Relaxed structures from a DFT study of the reaction O-H* + ZrCl4 → O-ZrCl3* + HCl (first ligand exchange) on hydroxylated α-Al2O3(0001), with 5.1 terminal OH and 5.1 bridging OH per nm²

They can include metastable forms, forms that only their symmetry keeps from distorting, and reference structures, such as a clean host or a free molecule. Many lattices were held, and may come from another functional. Learned potentials proposed many of the starting structures, and made any amorphous part.

A slab (56 Al, 3 Cl, 27 H, 98 O and 1 Zr atoms), relaxed in r2SCAN+rVV10 with the first 56 atoms held:
185
Lattice="12.5758 0 0 -6.2879 10.891 0 0 0 27.5" pbc="T T F"
H 12.078 0.426 6
H 7.579 1.984 6.002
H 3.086 3.545 6.004
H -1.402 5.098 6.001
H 6.686 6.653 6.001
H 2.189 8.203 6
H -2.3 9.76 6
O 7.993 1.371 6.608
O 3.509 2.935 6.607
O -0.982 4.489 6.608
O 7.103 6.043 6.608
O 2.608 7.594 6.608
O -1.886 9.149 6.608
O 6.199 10.703 6.608
H 1.772 1.181 8.071
H 9.855 2.739 8.071
H 5.36 4.297 8.069
H 0.868 5.855 8.068
H -3.622 7.409 8.069
H 4.464 8.963 8.069
H -0.028 10.52 8.068
Al 7.934 1.521 8.303
Al 3.443 3.078 8.303
Al -1.048 4.633 8.303
Al 7.036 6.189 8.303
Al 2.545 7.744 8.303
Al -1.947 9.3 8.302
Al 6.138 10.855 8.303
O 1.209 1.086 8.858
O 9.293 2.642 8.858
O 4.803 4.198 8.859
O 0.311 5.755 8.858
O -4.18 7.31 8.858
O 3.904 8.866 8.857
O -0.588 10.422 8.857
O 10.981 0.625 9.012
O 3.784 1.529 9.037
O 6.489 2.181 9.012
O -0.707 3.085 9.038
O 1.997 3.737 9.011
O 7.378 4.64 9.038
O -2.493 5.293 9.012
O 2.887 6.196 9.038
O 5.591 6.848 9.012
O -1.605 7.752 9.038
O 1.1 8.405 9.012
O 6.479 9.307 9.038
O -3.392 9.96 9.012
O 1.988 10.864 9.038
Al 5.336 1.127 9.858
Al 0.844 2.683 9.858
Al 8.929 4.239 9.858
Al 4.438 5.794 9.858
Al -0.054 7.351 9.858
Al -4.545 8.906 9.858
Al 3.539 10.462 9.858
Al 2.733 0.523 10.206
Al 10.817 2.076 10.202
Al 6.319 3.632 10.201
Al 1.834 5.189 10.201
Al -2.658 6.743 10.196
Al 5.424 8.301 10.199
Al 0.934 9.855 10.201
O 4.299 0.077 11.114
O 6.741 0.545 11.129
O 9.609 0.962 11.145
O -0.182 1.634 11.103
O 2.256 2.1 11.136
O 5.109 2.506 11.141
O 7.894 3.187 11.096
O 10.335 3.657 11.116
O 0.63 4.073 11.132
O 3.399 4.749 11.095
O 5.842 5.222 11.116
O 8.704 5.634 11.13
O -1.084 6.306 11.09
O 1.351 6.779 11.115
O 4.219 7.194 11.131
O 6.995 7.867 11.102
O -3.14 8.325 11.126
O -0.274 8.748 11.135
O 2.511 9.421 11.095
O 4.958 9.888 11.136
O -4.769 10.296 11.148
Al -0.904 4.674 11.934
Al 7.164 6.225 11.948
Al 2.679 7.783 11.943
Al 12.563 0.01 11.962
Al 8.063 1.557 11.957
Al 3.576 3.124 11.976
Al -1.809 9.323 11.96
Al 8.994 4.138 12.444
Al -4.488 8.803 12.447
Al 5.391 1.033 12.456
Al 0.92 2.589 12.467
Al 4.495 5.704 12.46
Al 0.026 7.244 12.46
Al 3.608 10.38 12.456
O -0.629 3.192 13.249
O 7.453 4.74 13.247
O -2.259 5.159 13.243
O 2.955 6.328 13.242
O 8.357 0.083 13.285
O 11.231 0.5 13.294
O 1.112 0.948 13.346
O 3.855 1.637 13.319
O 6.72 2.035 13.291
O 9.165 2.509 13.313
O 2.221 3.562 13.318
O 4.684 4.048 13.25
O 0.207 5.626 13.313
O 5.829 6.727 13.284
O 8.257 7.179 13.313
O -1.514 7.866 13.266
O 1.329 8.284 13.279
O 3.785 8.762 13.306
O 6.59 9.415 13.341
O -3.174 9.806 13.288
O -0.708 10.295 13.336
Al 2.702 0.49 14.2
Al 10.75 2.098 14.215
Al 6.22 3.635 14.17
Al -2.734 6.721 14.167
Al 5.33 8.311 14.229
Al 0.869 9.841 14.224
Al 1.838 5.182 14.323
Al -0.848 4.593 14.494
Al 7.211 6.113 14.54
Al 2.746 7.705 14.521
Al 8.142 1.477 14.558
Al 3.6 3.098 14.611
Al -1.758 9.268 14.573
Al -6.244 10.865 14.571
O 4.282 7.302 15.347
O 6.991 0.417 15.436
O 9.702 1.076 15.399
O 5.184 2.615 15.368
O -2.024 3.559 15.354
O 0.661 4.245 15.384
O 3.254 4.643 15.424
O 6.049 5.06 15.356
O 8.77 5.727 15.355
O 1.592 6.705 15.412
O -2.902 8.147 15.355
O -0.214 8.844 15.446
O 5.203 9.788 15.432
O -0.288 1.624 15.513
O 7.759 3.069 15.541
O -1.266 6.179 15.465
O 2.366 9.316 15.493
O -4.69 10.427 15.502
O -2.231 10.833 15.513
O 2.427 1.923 15.58
O 6.859 7.675 15.66
Al 5.444 0.993 15.912
Al 4.533 5.676 16.042
Al -4.346 8.768 16.007
Al 9.113 4.186 16.092
Al 0.098 7.236 16.08
Al 3.724 10.399 16.118
H 11.731 1.447 16.291
Al 1.002 2.846 16.318
H 7.118 3.039 16.27
H -1.813 6.078 16.264
H 1.86 9.186 16.311
H 6.271 7.452 16.414
Zr 2.783 0.504 17.35
O 4.889 0.929 17.59
O -3.945 9.296 17.63
O -0.244 3.567 17.689
H -0.2 4.549 17.71
O 4.961 5.964 17.691
O -0.171 6.734 17.719
O 9.09 4.321 17.794
O 3.372 10.215 17.782
Cl 0.344 0.712 18.14
Cl 2.559 3.026 18.118
H 4.367 6.408 18.296
H 5.161 1.314 18.428
H 9.5 3.667 18.361
H 0.208 7.128 18.504
H -3.681 8.9 18.465
H 4.024 10.295 18.477
H -0.026 3.242 18.575
Cl 3.213 0.135 19.766

A slab (56 Al, 3 Cl, 27 H, 98 O and 1 Zr atoms), relaxed in r2SCAN+rVV10 with the first 56 atoms held:
185
Lattice="12.5758 0 0 -6.2879 10.891 0 0 0 27.5" pbc="T T F"
H 12.078 0.426 6
H 7.579 1.984 6.002
H 3.086 3.545 6.004
H -1.402 5.098 6.001
H 6.686 6.653 6.001
H 2.189 8.203 6
H -2.3 9.76 6
O 7.993 1.371 6.608
O 3.509 2.935 6.607
O -0.982 4.489 6.608
O 7.103 6.043 6.608
O 2.608 7.594 6.608
O -1.886 9.149 6.608
O 6.199 10.703 6.608
H 1.772 1.181 8.071
H 9.855 2.739 8.071
H 5.36 4.297 8.069
H 0.868 5.855 8.068
H -3.622 7.409 8.069
H 4.464 8.963 8.069
H -0.028 10.52 8.068
Al 7.934 1.521 8.303
Al 3.443 3.078 8.303
Al -1.048 4.633 8.303
Al 7.036 6.189 8.303
Al 2.545 7.744 8.303
Al -1.947 9.3 8.302
Al 6.138 10.855 8.303
O 1.209 1.086 8.858
O 9.293 2.642 8.858
O 4.803 4.198 8.859
O 0.311 5.755 8.858
O -4.18 7.31 8.858
O 3.904 8.866 8.857
O -0.588 10.422 8.857
O 10.981 0.625 9.012
O 3.784 1.529 9.037
O 6.489 2.181 9.012
O -0.707 3.085 9.038
O 1.997 3.737 9.011
O 7.378 4.64 9.038
O -2.493 5.293 9.012
O 2.887 6.196 9.038
O 5.591 6.848 9.012
O -1.605 7.752 9.038
O 1.1 8.405 9.012
O 6.479 9.307 9.038
O -3.392 9.96 9.012
O 1.988 10.864 9.038
Al 5.336 1.127 9.858
Al 0.844 2.683 9.858
Al 8.929 4.239 9.858
Al 4.438 5.794 9.858
Al -0.054 7.351 9.858
Al -4.545 8.906 9.858
Al 3.539 10.462 9.858
Al 2.732 0.525 10.205
Al 10.817 2.077 10.2
Al 6.319 3.633 10.203
Al 1.836 5.188 10.204
Al -2.659 6.743 10.196
Al 5.424 8.299 10.199
Al 0.936 9.854 10.199
O 4.297 0.082 11.11
O 6.741 0.547 11.12
O 9.612 0.964 11.136
O -0.18 1.634 11.099
O 2.257 2.1 11.137
O 5.107 2.508 11.147
O 7.893 3.19 11.095
O 10.332 3.663 11.113
O 0.632 4.073 11.133
O 3.401 4.746 11.105
O 5.843 5.219 11.123
O 8.703 5.635 11.135
O -1.087 6.305 11.09
O 1.352 6.776 11.117
O 4.22 7.19 11.136
O 6.995 7.866 11.103
O -3.141 8.326 11.123
O -0.273 8.746 11.135
O 2.513 9.416 11.093
O 4.957 9.884 11.132
O -4.768 10.298 11.146
Al 8.065 1.556 11.942
Al -0.905 4.672 11.934
Al 12.564 0.009 11.955
Al 3.573 3.12 11.991
Al 7.163 6.226 11.955
Al 2.68 7.778 11.953
Al -1.81 9.329 11.953
Al 8.991 4.145 12.445
Al -4.485 8.804 12.447
Al 3.614 10.372 12.449
Al 5.39 1.04 12.453
Al 0.916 2.593 12.468
Al 4.496 5.695 12.468
Al 0.02 7.244 12.459
O -0.648 3.194 13.229
O 8.366 0.079 13.255
O 11.237 0.497 13.279
O 3.857 1.64 13.337
O 6.725 2.036 13.285
O 9.172 2.515 13.301
O 2.228 3.556 13.321
O 4.69 4.043 13.282
O 7.453 4.741 13.261
O -2.265 5.166 13.259
O 0.198 5.627 13.307
O 2.956 6.316 13.258
O 5.827 6.722 13.29
O 8.255 7.182 13.32
O -1.524 7.864 13.262
O 1.337 8.271 13.28
O 3.78 8.754 13.313
O 6.586 9.418 13.322
O -3.173 9.811 13.284
O -0.708 10.303 13.311
O 1.118 0.968 13.358
Al 2.704 0.49 14.22
Al 10.755 2.099 14.201
Al 6.237 3.626 14.195
Al -2.739 6.733 14.188
Al 5.329 8.31 14.217
Al 0.877 9.84 14.187
Al 1.813 5.16 14.302
Al 8.163 1.479 14.528
Al -0.873 4.604 14.495
Al 2.742 7.684 14.549
Al 3.625 3.089 14.643
Al 7.208 6.116 14.553
Al -1.759 9.273 14.554
Al -6.243 10.859 14.557
O 0.625 4.171 15.315
O 7.047 0.399 15.389
O 9.709 1.073 15.366
O 5.213 2.578 15.404
O -2.021 3.553 15.377
O 3.233 4.637 15.448
O 6.048 5.062 15.385
O 8.77 5.732 15.367
O 1.571 6.667 15.433
O 4.297 7.296 15.361
O -2.903 8.168 15.367
O -0.206 8.873 15.377
O 5.204 9.779 15.421
O -0.31 1.604 15.504
O 7.766 3.065 15.527
O -1.24 6.191 15.509
O 2.383 9.291 15.529
O -4.694 10.462 15.469
O -2.222 10.843 15.5
O 6.868 7.703 15.637
O 2.505 1.97 15.685
Al 5.508 0.933 15.892
Al -4.349 8.821 15.996
Al 9.111 4.187 16.102
Al 4.521 5.674 16.06
Al 0.104 7.312 16.102
Al 3.731 10.411 16.11
H 11.684 1.435 16.265
Al 1.021 2.795 16.273
H 7.145 2.999 16.272
H -1.782 6.083 16.31
H 1.826 9.203 16.321
H 6.238 7.558 16.369
H 1.856 4.815 17.117
Zr 3.013 0.501 17.458
O 5.16 0.514 17.578
O 1.439 4.094 17.63
O -4.055 9.363 17.633
O 4.622 6.015 17.743
O 9.04 4.306 17.8
O -0.098 7.375 17.79
O 3.571 10.531 17.8
Cl 0.693 1.396 18.14
H 2.157 3.767 18.241
H 5.5 0.878 18.403
H 9.418 3.677 18.414
H 4.875 5.34 18.375
H 0.268 6.77 18.434
H 3.929 9.904 18.429
H -3.778 8.948 18.46
Cl 3.754 2.741 18.57
Cl -3.001 10.708 19.81

A slab (56 Al, 3 Cl, 27 H, 98 O and 1 Zr atoms), relaxed in r2SCAN+rVV10 with the first 56 atoms held:
185
Lattice="12.5758 0 0 -6.2879 10.891 0 0 0 27.5" pbc="T T F"
H 12.078 0.426 6.001
H 7.579 1.984 6.002
H 3.086 3.545 6.004
H -1.402 5.098 6.001
H 6.686 6.653 6.001
H 2.189 8.203 6
H -2.3 9.76 6
O 7.993 1.37 6.608
O 3.509 2.935 6.608
O -0.982 4.489 6.608
O 7.103 6.042 6.608
O 2.608 7.594 6.608
O -1.886 9.149 6.608
O 6.199 10.703 6.608
H 1.772 1.181 8.071
H 9.855 2.739 8.071
H 5.36 4.297 8.069
H 0.868 5.855 8.068
H -3.622 7.409 8.068
H 4.464 8.963 8.068
H -0.028 10.52 8.068
Al 7.934 1.521 8.303
Al 3.443 3.078 8.302
Al -1.048 4.634 8.303
Al 7.036 6.189 8.303
Al 2.545 7.744 8.302
Al -1.947 9.3 8.302
Al 6.138 10.856 8.303
O 1.209 1.086 8.858
O 9.294 2.642 8.858
O 4.803 4.198 8.859
O 0.311 5.755 8.858
O -4.18 7.31 8.858
O 3.904 8.866 8.857
O -0.588 10.422 8.856
O 10.981 0.625 9.012
O 3.784 1.529 9.038
O 6.489 2.181 9.012
O -0.707 3.085 9.038
O 1.997 3.737 9.012
O 7.378 4.64 9.038
O -2.493 5.293 9.012
O 2.887 6.196 9.038
O 5.591 6.848 9.012
O -1.605 7.752 9.038
O 1.1 8.405 9.012
O 6.479 9.307 9.038
O -3.392 9.96 9.012
O 1.988 10.864 9.038
Al 5.336 1.127 9.858
Al 0.844 2.683 9.858
Al 8.929 4.239 9.858
Al 4.438 5.794 9.858
Al -0.054 7.351 9.858
Al -4.545 8.906 9.858
Al 3.54 10.462 9.858
Al 2.731 0.525 10.205
Al 10.817 2.078 10.2
Al 6.319 3.633 10.202
Al 1.836 5.189 10.204
Al -2.659 6.743 10.196
Al 5.423 8.298 10.199
Al 0.936 9.854 10.199
O 4.297 0.081 11.11
O 6.741 0.547 11.12
O 9.612 0.964 11.136
O -0.18 1.634 11.099
O 2.257 2.1 11.137
O 5.107 2.508 11.147
O 7.893 3.19 11.095
O 10.332 3.663 11.114
O 0.631 4.074 11.133
O 3.402 4.746 11.105
O 5.843 5.219 11.123
O 8.702 5.634 11.135
O -1.087 6.304 11.09
O 1.352 6.776 11.118
O 4.22 7.19 11.136
O 6.995 7.865 11.103
O -3.141 8.326 11.123
O -0.273 8.746 11.135
O 2.513 9.416 11.093
O 4.957 9.884 11.132
O -4.768 10.298 11.146
Al 8.065 1.556 11.942
Al -0.906 4.672 11.935
Al 12.564 0.009 11.955
Al 3.573 3.12 11.991
Al 7.162 6.227 11.954
Al 2.68 7.778 11.953
Al -1.81 9.329 11.952
Al 8.991 4.145 12.445
Al -4.485 8.804 12.446
Al 3.614 10.372 12.449
Al 5.39 1.04 12.453
Al 0.916 2.593 12.468
Al 4.496 5.694 12.468
Al 0.02 7.243 12.459
O -0.649 3.194 13.23
O 8.366 0.079 13.255
O 11.236 0.497 13.279
O 3.856 1.64 13.337
O 6.725 2.035 13.285
O 9.171 2.515 13.302
O 2.227 3.556 13.321
O 4.69 4.042 13.282
O 7.452 4.741 13.261
O -2.265 5.166 13.259
O 0.198 5.627 13.308
O 2.956 6.316 13.258
O 5.827 6.722 13.29
O 8.255 7.182 13.319
O -1.524 7.864 13.262
O 1.337 8.271 13.28
O 3.78 8.753 13.313
O 6.585 9.418 13.321
O -3.173 9.81 13.283
O -0.708 10.302 13.31
O 1.118 0.968 13.358
Al 2.703 0.488 14.219
Al 10.755 2.099 14.202
Al 6.236 3.625 14.195
Al -2.74 6.733 14.188
Al 5.33 8.31 14.218
Al 0.877 9.84 14.187
Al 1.814 5.159 14.302
Al 8.162 1.478 14.528
Al -0.873 4.605 14.496
Al 3.624 3.087 14.643
Al 7.207 6.115 14.553
Al 2.743 7.684 14.55
Al -1.759 9.273 14.553
Al -6.244 10.859 14.557
O 0.624 4.171 15.316
O 7.046 0.399 15.389
O 9.708 1.072 15.366
O 5.212 2.577 15.404
O -2.022 3.554 15.378
O 3.233 4.635 15.447
O 6.047 5.061 15.385
O 8.77 5.732 15.367
O 1.571 6.667 15.433
O 4.298 7.295 15.363
O -2.904 8.168 15.366
O -0.207 8.873 15.375
O 5.204 9.778 15.421
O -0.311 1.603 15.505
O 7.765 3.065 15.527
O -1.24 6.191 15.511
O 2.384 9.29 15.531
O -4.695 10.461 15.469
O -2.223 10.842 15.498
O 6.867 7.703 15.635
O 2.504 1.97 15.687
Al 5.507 0.932 15.892
Al -4.35 8.82 15.995
Al 9.109 4.187 16.103
Al 4.52 5.672 16.06
Al 0.105 7.313 16.101
Al 3.732 10.411 16.11
H 11.685 1.434 16.266
Al 1.02 2.794 16.274
H 7.146 2.998 16.273
H -1.782 6.083 16.311
H 1.825 9.201 16.323
H 6.236 7.559 16.367
H 1.843 4.82 17.125
Zr 3.009 0.5 17.455
O 5.156 0.51 17.577
O 1.433 4.093 17.633
O -4.057 9.363 17.633
O 4.621 6.006 17.745
O 9.029 4.305 17.8
O -0.091 7.382 17.79
O 3.584 10.539 17.801
Cl 0.69 1.394 18.14
H 2.154 3.768 18.242
H 5.494 0.87 18.404
H 9.412 3.682 18.417
H 4.872 5.327 18.373
H 0.285 6.789 18.438
H 3.943 9.915 18.432
H -3.779 8.951 18.461
Cl 3.751 2.739 18.569
Cl -3.003 10.706 19.809

A slab (56 Al, 3 Cl, 27 H, 98 O and 1 Zr atoms), relaxed in r2SCAN+rVV10 with the first 56 atoms held:
185
Lattice="12.5758 0 0 -6.2879 10.891 0 0 0 27.5" pbc="T T F"
H 12.078 0.426 6.001
H 7.579 1.984 6.002
H 3.086 3.545 6.004
H -1.402 5.098 6.001
H 6.686 6.653 6.001
H 2.189 8.203 6
H -2.3 9.76 6
O 7.993 1.37 6.608
O 3.509 2.935 6.608
O -0.982 4.489 6.608
O 7.103 6.042 6.608
O 2.608 7.594 6.608
O -1.886 9.149 6.608
O 6.199 10.703 6.608
H 1.772 1.181 8.071
H 9.855 2.739 8.071
H 5.36 4.297 8.069
H 0.868 5.855 8.068
H -3.622 7.409 8.068
H 4.464 8.963 8.068
H -0.028 10.52 8.068
Al 7.934 1.521 8.303
Al 3.443 3.078 8.302
Al -1.048 4.634 8.303
Al 7.036 6.189 8.303
Al 2.545 7.744 8.302
Al -1.947 9.3 8.302
Al 6.138 10.856 8.303
O 1.209 1.086 8.858
O 9.294 2.642 8.858
O 4.803 4.198 8.859
O 0.311 5.755 8.858
O -4.18 7.31 8.858
O 3.904 8.866 8.857
O -0.588 10.422 8.856
O 10.981 0.625 9.012
O 3.784 1.529 9.038
O 6.489 2.181 9.012
O -0.707 3.085 9.038
O 1.997 3.737 9.012
O 7.378 4.64 9.038
O -2.493 5.293 9.012
O 2.887 6.196 9.038
O 5.591 6.848 9.012
O -1.605 7.752 9.038
O 1.1 8.405 9.012
O 6.479 9.307 9.038
O -3.392 9.96 9.012
O 1.988 10.864 9.038
Al 5.336 1.127 9.858
Al 0.844 2.683 9.858
Al 8.929 4.239 9.858
Al 4.438 5.794 9.858
Al -0.054 7.351 9.858
Al -4.545 8.906 9.858
Al 3.54 10.462 9.858
Al 2.734 0.52 10.2
Al 10.812 2.078 10.198
Al 6.328 3.632 10.203
Al 1.831 5.188 10.196
Al -2.659 6.745 10.205
Al 5.427 8.297 10.201
Al 0.933 9.856 10.2
O 4.303 0.078 11.096
O 6.744 0.548 11.123
O 9.611 0.964 11.134
O -0.19 1.639 11.095
O 2.249 2.107 11.119
O 5.119 2.521 11.13
O 7.901 3.193 11.1
O 10.338 3.661 11.129
O 0.619 4.075 11.14
O 3.406 4.747 11.09
O 5.85 5.22 11.128
O 8.709 5.634 11.145
O -1.089 6.305 11.105
O 1.348 6.763 11.117
O 4.219 7.185 11.135
O 7.001 7.861 11.106
O -3.136 8.331 11.137
O -0.28 8.738 11.138
O 2.51 9.414 11.087
O 4.953 9.884 11.125
O -4.764 10.298 11.144
Al 12.558 0.011 11.942
Al 3.584 3.117 11.934
Al 2.671 7.779 11.936
Al 8.071 1.557 11.959
Al -0.92 4.672 11.959
Al 7.173 6.226 11.966
Al -1.807 9.343 11.966
Al 0.907 2.594 12.444
Al 5.416 1.032 12.46
Al 8.994 4.14 12.467
Al 4.513 5.698 12.456
Al 0 7.251 12.46
Al -4.474 8.808 12.463
Al 3.605 10.365 12.45
O 3.86 1.632 13.238
O 8.364 0.079 13.254
O 11.219 0.484 13.286
O 1.082 0.96 13.301
O 6.731 2.048 13.28
O 9.181 2.502 13.314
O -0.621 3.183 13.287
O 2.225 3.603 13.281
O 4.686 4.072 13.302
O 7.46 4.744 13.288
O -2.258 5.156 13.293
O 0.182 5.615 13.324
O 2.968 6.292 13.263
O 5.834 6.72 13.294
O 8.273 7.191 13.344
O -1.537 7.852 13.301
O 1.331 8.253 13.252
O 3.787 8.729 13.291
O 6.564 9.409 13.293
O -3.158 9.828 13.31
O -0.713 10.278 13.303
Al 2.667 0.531 14.179
Al 10.734 2.07 14.23
Al 1.758 5.188 14.214
Al 5.337 8.303 14.207
Al 0.871 9.838 14.208
Al 6.268 3.621 14.262
Al -2.735 6.742 14.256
Al 3.649 3.037 14.503
Al 2.739 7.683 14.519
Al 6.319 10.809 14.528
Al 8.147 1.465 14.555
Al -0.868 4.581 14.553
Al 7.235 6.138 14.567
Al -1.732 9.265 14.579
O 5.15 2.629 15.343
O 6.978 0.391 15.354
O 9.698 1.037 15.41
O 2.51 1.97 15.361
O -2.013 3.522 15.405
O 0.689 4.179 15.424
O 6.072 5.099 15.418
O 8.781 5.726 15.393
O 1.592 6.633 15.391
O 4.295 7.298 15.375
O -0.193 8.823 15.386
O 2.346 9.273 15.402
O 5.183 9.764 15.435
O -4.69 10.464 15.389
O -0.323 1.517 15.521
O 3.26 4.624 15.504
O -2.914 8.237 15.466
O 7.759 3.022 15.567
O -1.228 6.17 15.554
O 6.879 7.746 15.604
O -2.016 10.881 15.576
Al 1.054 2.598 16.004
Al 5.639 1.164 16.144
Al 9.087 4.153 16.116
Al 4.611 5.737 16.103
Al 0.149 7.281 16.12
Al -4.378 8.9 16.115
Al 3.678 10.348 16.126
H 11.732 1.347 16.337
H 2.745 4.533 16.324
H 6.249 7.675 16.341
H 1.923 9.189 16.286
H -1.732 6.03 16.378
H -2.561 10.79 16.378
H 7.298 2.684 16.454
O 6.563 1.847 17.489
O 3 9.852 17.636
O 1.234 2.299 17.75
O 9.144 4.339 17.808
O 4.457 5.648 17.796
O 0.06 7.116 17.811
O -4.604 9.334 17.797
H 6.126 2.433 18.115
H 0.568 2.724 18.307
H 4.014 6.313 18.325
Cl 11.613 0.575 18.439
Cl 3.873 0.786 18.407
H 9.332 3.64 18.433
H -0.074 7.824 18.438
H 3.193 10.219 18.496
Zr 1.494 0.157 18.567
Cl -4.798 10.796 20.89
